DFT-r2SCAN predicts that an In atom (neighbours O at 2.09, 2.10, 2.12, 2.15, 2.25 and 2.53 Å; nearest metal Ga at 3.08 Å) in amorphous multicomponent oxide with In, Ga and Zn cations in a mole ratio of 2:1:1 (pristine, quenched model 2) (remark: not checked against measurements; a learned potential made the glass) has an In 1s binding energy shift without final-state effects, relative to the In average in the defect-free film of 0.06 eV.